DFT results

orthorhombic Ti3Ta (#44), (100)-oriented surface, 8.4 Å film | PBEsol | E_surf: 2.20 J/m²
Hf3Ir2CuAl3 (P-62m) | HSE06 (remark: doubtful) | density of states within about 0.2 eV of the Fermi energy: 0.140 states/eV per atom
trigonal In6NAs5 (#156), neutral As-on-In antisite (AsIn) (site 6 of 6), 36-atom cell | PBEsol | computed energy gap between occupied and unoccupied states: 0.000 eV
trigonal La3AgAl3Ge2 (#157), neutral vacancy on the Al sublattice (VAl), 27-atom cell, from the pure elements | r2SCAN+D3(BJ)-ATM+SOC (remark: doubtful: it includes the strain energy of another functional's geometry) | energy of formation: 1.00 eV
monoclinic CaV2O6 (#12), S atom occupying an O lattice site (S_O) (site 1 of 3), 1 in 36 | DD-r2SCANH | computed largest energy gap near the Fermi level: 4.325 eV | computed energy gap between occupied and unoccupied states: 4.325 eV
YPtAs (P63/mmc) | r2SCAN+SOC | density of states within about 0.4 eV of the Fermi energy: 0.252 states/eV per atom
cubic HfPdCuGa (#216), Mo atom occupying a Hf lattice site (MoHf), 1 in 8 | PBEsol | energy of substitution: 2.17 eV
monoclinic La6Au3Cd2Cu10Sn9 (#3), far pair | r²SCAN (remark: doubtful) | binding energy Eb of the defect pair (negative for attraction): 0.063 eV
Au3Ga2Al (Pmmn), (001) surface, 15.7 Å film | r²SCAN | average nearest-neighbor distance: 2.574 Å | separation of the film's two opposite outermost atomic planes: 13.77 Å | shortest interatomic distance d_min: 2.468 Å
Cs3Ag2Cl3IBr (I-4m2) | PET-OMat-S (machine-learned potential) | atomic volume: 40.5 Å3/atom
Zn2SeTe (P3m1), In substituting for Zn (next to 1 Se and 3 Te), 1 in 18 | HSE06 (remark: doubtful: it includes the strain energy of another functional's geometry) | energy of substitution: 1.78 eV
rhombohedral ZnTe (#166), atomically thin sheet, 2 layers | HSE06+D3 | electron band mass: 0.11 m_0
trigonal Y3IrAl3SnGe (#143), neutral Ir-on-Al antisite (IrAl), 27-atom cell, from the pure elements | r2SCAN+D3(BJ) (remark: doubtful: it includes the strain energy of another functional's geometry) | energy of formation: 0.27 eV
orthorhombic Cu2AlTeSe2 (#36) | vdW-DF2 | density of states within about 0.4 eV of the Fermi energy: 0.550 states/eV per atom
orthorhombic CsRbPdS2 (#44) | r²SCAN | formation energy per atom: -1.07 eV/atom
hexagonal ordered ScTe0.5Se0.5 (#187), (11-20)-oriented surface, 3.9 Å film | HSE06 | computed band gap: 0.00 eV
Sr3NiAl3Ge2 (P-62m), Sn substituting for Al, 5.56% Sn | HISS | density of states within about 0.4 eV of the Fermi energy: 0.296 states/eV per atom
Fr3LuF6 (I4/m), neutral F vacancy (6-fold site), 30-atom cell, from the pure elements | PBEsol (remark: doubtful) | energy of formation: 6.10 eV
orthorhombic Ta5Si3 (#69), Sn atom occupying a Si lattice site (SnSi) (site 1 of 3), 1 in 12 | r²SCAN | energy of substitution: 1.68 eV
trigonal CoAg (#164), Au atom occupying an Ag lattice site (AuAg), 1 in 18 | PBEsol | density of states within about 0.4 eV of the Fermi energy: 0.701 states/eV per atom | spin polarization around the Fermi energy: -55.78 % | total magnetization of the cell: 31.11 μ_B | maximum site-projected spin moment: 1.798 μ_B
orthorhombic ZnGeN2 (Pna21), Si substituting for N (site 1 of 2), 1 in 16 | PBEsol+D3(BJ) | total magnetization of the cell: 0.999 μ_B | maximum site-projected spin moment: 0.198 μ_B
trigonal LiMnIrO6 (#149), (11-20)-oriented surface, 5.0 Å film | r²SCAN | electron affinity (EA): 6.20 eV
monoclinic Sc3Se2S2 (#12), (001)-oriented surface, 6.4 Å film | PET-OMAD-S (machine-learned potential) | E_surf: 0.52 J/m²
hexagonal NbIr3 (#194), (10-10)-oriented surface, 9.6 Å film | r²SCAN | average nearest-neighbor distance: 2.681 Å | separation of the film's two opposite outermost atomic planes: 7.737 Å | shortest interatomic distance d_min: 2.651 Å